Within r²SCAN+rVV10, Cd<sub>9</sub>Te<sub>7</sub>Se<sub>2</sub> (space group No. 115) is found to have a ρ of 5.73 g/cm^3, a ΔE vs. competing phases of 44 meV atom⁻¹ and an E<sub>coh</sub> of 2.46 eV per atom.
Al<sub>3</sub>Zn<sub>2</sub>Cd<sub>2</sub>Cu<sub>3</sub>Te<sub>8</sub>Se<sub>2</sub> (space group No. 5) was studied in DFT-r2SCAN, where its bulk elastic modulus equals 54 GPa.
Mo<sub>6</sub>HfS<sub>14</sub>I<sub>4</sub>Br<sub>2</sub>Cl<sub>6</sub> (space group No. 5) was studied in r²SCAN+D4, where its ΔE<sub>f</sub> equals -0.91 eV per atom.
Within DFT-r2SCAN, Ir<sub>2</sub>Re (space group No. 63) is found to have a V/N of 14.2 Å³/atom.
Within DFT-r2SCAN, Zr<sub>10</sub>ON<sub>10</sub> (space group No. 1) is found to have a magnetic moment per atom of 0.00 μB/atom.
Within DFT-r2SCAN, PtY<sub>2</sub>Ge (space group No. 38) is found to have a magnetic moment per atom of 0.00 μB/atom.
The point defect In<sub>Hg</sub> in Hg<sub>2</sub>Ag<sub>2</sub>SiS<sub>5</sub> (space group No. 5) was studied in a hydrogen-like model (on r²SCAN's band mass) (remark: a hydrogen-like estimate), where its donor level below the CBM (DD-RSH-CAM) equals 0.01 eV and its min(E<sub>T</sub> − E<sub>V</sub>, E<sub>C</sub> − E<sub>T</sub>) for the deepest defect level in DD-RSH-CAM equals 0.01 eV.
Within DFT-r2SCAN, Ni<sub>4</sub>ScAs<sub>2</sub> (space group No. 166) is found to have a magnetic moment per atom of 0.00 μB/atom.
AlAuF<sub>8</sub> (space group No. 12) was studied in r²SCAN+rVV10, where its magnetic moment per atom equals 0.00 μB/atom.
germanium dioxide (GeO<sub>2</sub>) (space group No. 87) was studied in DFT-PBEsol, where its magnetic moment per atom equals 0.00 μB/atom.
zinc-blende ZnS (space group F-43m) was studied in DD-r²SCANH with spin-orbit coupling, where its theoretical electronic band gap equals 3.91 eV. In the lab, it shows a band gap of 3.68 eV (cubic, 298 K).
Within DFT-PBEsol, Rh<sub>4</sub>VTiMg<sub>2</sub> (space group No. 227) is found to have a ρ of 8.28 g/cm^3, a ΔE vs. competing phases of 43 meV atom⁻¹ and a DOS(E<sub>F</sub>) of 0.77 per eV per atom.
MoAg<sub>2</sub>O<sub>5</sub> (space group No. 15) was studied in r²SCAN+U, where its magnetic moment per atom equals 0.00 μB/atom.
Sn<sub>4</sub>LiSe<sub>4</sub>S<sub>4</sub> (space group No. 216) was studied in DFT-r2SCAN, where its ΔE<sub>f</sub> equals -0.59 eV per atom.
Within DFT-r2SCAN, PtNiSi<sub>2</sub> (011) (space group No. 11) (nonmagnetic calculation) is found to have a surface energy σ of 1.46 J m⁻².
Within DFT-r2SCAN, NbK<sub>5</sub>O<sub>5</sub> (101) (space group No. 15) (remark: perhaps lowered by a distortion) is found to have a surface energy σ of 0.41 J m⁻².